CuAu-type NbIr (110) grown on cubic TiC (100) / r2SCAN+rVV10 / work of separation (WoS) 3.89 J m-2 / shortest distance across the interface 2.06 Å / junction contact potential 0.0170 eV
hexagonal ZrB₂ (10-11) grown on tetragonal GeO₂ (110) / r2SCAN+rVV10 (remark: this method failed a lab check: work of separation) / work of separation (WoS) 1.74 J m-2